Lutetium incorporated on the molybdenum sublattice (LuMo) (site 1 of 2) in molybdenum nitride (MoN) [P6_3/mmc] (6.25% Lu-doped) was studied in OFR2, where its N(E) within ~0.4 eV of EF equals 0.406 states/eV per atom.
Within r2SCAN meta-GGA, germanium incorporated on the bismuth sublattice (GeBi) (next to 8 Bi and 4 Sr) in Sr-Ca-Bi compound SrCaBi6 [P4/mmm] (1 out of 24) (remark: doubtful) is found to have a N(E) within ~0.4 eV of EF of 0.487 states/eV per atom.
A neutral vacancy on the strontium sublattice (VSr) in strontium nickel germanide (Sr3Ni4Ge4) [I-43m] (supercell of 33 atoms) was studied in r2SCAN+rVV10, where its N(E) within ~0.4 eV of EF equals 0.574 states/eV per atom.
Within HSE06 hybrid DFT, the Co-Rh-Pd compound Co2RhPd12 [C2/m] (remark: doubtful: the cells may be in different spin or electronic states, so their differences needn't come from the stated change) is found to have a N(E) within ~0.4 eV of EF of 0.509 states/eV per atom.
Germanium incorporated on the titanium sublattice (GeTi) in delta′-Ti2N (1 out of 20) was studied in r2SCAN meta-GGA, where its N(E) within ~0.4 eV of EF equals 0.521 states/eV per atom.
Neutral antisite nickel on the iridium sublattice (NiIr) (next to 12 Ir) in Ir-Ni compound Ir3Ni [P-6m2] (supercell of 36 atoms) was studied in r2SCAN+SOC, where its N(E) within ~0.4 eV of EF equals 1.327 states/eV per atom.
A neutral vacancy on the molybdenum sublattice (VMo) in Ta-Mo compound Ta3Mo2 [I4/mmm] (supercell of 25 atoms) was studied in r2SCAN+SOC, where its N(E) within ~0.4 eV of EF equals 0.886 states/eV per atom.
niobium molybdenum sulfide (NbMo3S8) [Cm] was studied in mBEEF, where its N(E) within ~0.4 eV of EF equals 0.280 states/eV per atom.
bismuth sulfide (Bi3S4) [C2/m] was studied in N12, where its N(E) within ~0.4 eV of EF equals 0.280 states/eV per atom.
Niobium incorporated on the vanadium sublattice (Nb_V) (site 2 of 2) in V-Mo compound V3Mo8 [C2/m] (1 out of 9) was studied in r2SCAN+rVV10, where its N(E) within ~0.4 eV of EF equals 0.536 states/eV per atom.
Neutral antisite zinc on the magnesium sublattice (ZnMg) in Mg-La-Zn-In compound MgLaZn2In [I-4m2] (supercell of 25 atoms) was studied in HSE06 hybrid DFT, where its N(E) within ~0.4 eV of EF equals 0.431 states/eV per atom.
strontium scandium copper oxide (Sr2ScCuO6) [Fm-3m] was studied in WC, where its N(E) within ~0.4 eV of EF equals 0.512 states/eV per atom.
Within HISS, Ti substituting for Pt in L11 PtCu [R-3m] (1 in 16) is found to have a N(E) within ~0.4 eV of EF of 0.354 states/eV per atom.
A neutral copper interstitial (Cu_i) in WOI3 [P4_2/mnm] (supercell of 40 atoms) was studied in r2SCAN+rVV10 (remark: doubtful: the cells may be in different spin or electronic states, so their differences needn't come from the stated change), where its N(E) within ~0.4 eV of EF equals 0.241 states/eV per atom.
Within DFT-LDA, Ti substituting for Ta (site 1 of 2) in Ta4AlB10 [P6/mmm] (25% Ti) is found to have a N(E) within ~0.4 eV of EF of 0.211 states/eV per atom.
zirconium nickel germanide (ZrNi3Ge2) [P6_3/mmc] was studied in BLYP, where its N(E) within ~0.4 eV of EF equals 0.641 states/eV per atom.
Within r2SCAN meta-GGA, the Mn-Pd-Au compound MnPd9Au2 [P4/mmm] is found to have a N(E) within ~0.4 eV of EF of 0.937 states/eV per atom and a largest on-site spin moment of 4.262 μ_B.
Titanium incorporated on the scandium sublattice (TiSc) (site 3 of 3) in Sc-Pt-Sn compound Sc5Pt4Sn [P4/mmm] (1 out of 20) was studied in OFR2, where its N(E) within ~0.4 eV of EF equals 0.688 states/eV per atom.
lanthanum cobalt carbide (LaCoC) [P4_2/mmc] was studied in GGA-PBEsol (remark: doubtful: the k-mesh, or the interpolation on it, may be too coarse), where its N(E) within ~0.4 eV of EF equals 0.726 states/eV per atom.
Within AM05, antimony incorporated on the cobalt sublattice (SbCo) (6-fold site) in hafnium cobalt germanide (Hf4Co7Ge6) [Im-3m] (1 out of 14) is found to have a N(E) within ~0.4 eV of EF of 0.718 states/eV per atom.
Lithium incorporated on the zinc sublattice (LiZn) (5-fold site) in Ca-Pt-Zn-Sn compound Ca2Pt4Zn3Sn [P-4m2] (1 out of 12) was studied in HSE06 hybrid DFT, where its N(E) within ~0.4 eV of EF equals 0.312 states/eV per atom.
Y8GaSb3Te4 [R-3m] was studied in r2SCAN+rVV10, where its N(E) within ~0.4 eV of EF equals 0.277 states/eV per atom.
hafnium titanium vanadium nitride (Hf3Ti2VN6) [P3m1] was studied in GGA-PBEsol, where its N(E) within ~0.4 eV of EF equals 0.449 states/eV per atom.
Cu substituting for Ir in Sc3Ir3Ge2Si [P31m] (1 in 9) was studied in optB86b-vdW, where its N(E) within ~0.4 eV of EF equals 0.392 states/eV per atom.
Arsenic incorporated on the silicon sublattice (AsSi) (site 4 of 4) in cobalt nickel silicide (Co5Ni3Si4) [Pm] (1 out of 8) was studied in GGA-PBEsol, where its N(E) within ~0.4 eV of EF equals 0.810 states/eV per atom.
Ni substituting for Mn in CaMn4Al8 [I4/mmm] (25% Ni) was studied in r2SCAN meta-GGA, where its N(E) within ~0.4 eV of EF equals 0.438 states/eV per atom, its spin polarization near the Fermi level equals -29.42 %, its net spin magnetization integrated over the cell equals 8.926 μ_B and its largest on-site spin moment equals 3.245 μ_B.
Manganese incorporated on the palladium sublattice (MnPd) in Pd-In compound Pd2In3 [P-3m1] (1 out of 12) was studied in optB88-vdW (remark: doubtful), where its N(E) within ~0.4 eV of EF equals 0.377 states/eV per atom and its spin polarization near the Fermi level equals -10.54 %.
Calcium incorporated on the strontium sublattice (CaSr) (site 1 of 2) in Sr8AsP5 [I-4] (6.25% Ca-doped) was studied in r2SCAN meta-GGA, where its N(E) within ~0.4 eV of EF equals 0.850 states/eV per atom.
Within HSE06 hybrid DFT, a neutral vacancy on the silicon sublattice (VSi) in scandium niobium silicide (ScNbSi) [I4/mmm] (supercell of 30 atoms) is found to have a N(E) within ~0.4 eV of EF of 0.704 states/eV per atom.
zirconium copper silver silicide (Zr2Cu3AgSi4) [C222] was studied in r2SCAN meta-GGA, where its N(E) within ~0.4 eV of EF equals 0.251 states/eV per atom and its E_mix (ref. ZrCu2Si2 and ZrAg2Si2, both I4/mmm) equals 24.59 meV per atom.
Mercury incorporated on the aluminum sublattice (HgAl) (site 1 of 2) in Nb-Mo-Al compound Nb12MoAl3 [Pmmm] (1 out of 6) was studied in optB88-vdW, where its N(E) within ~0.4 eV of EF equals 0.985 states/eV per atom.
Within optB88-vdW, B substituting for C (site 5 of 6) in TiMo3Si2C6 [P3m1] (1 in 24) (remark: doubtful: the cells may differ in a second way, such as a distortion that only some of them made, so their differences needn't come from the stated change) is found to have a N(E) within ~0.4 eV of EF of 0.423 states/eV per atom.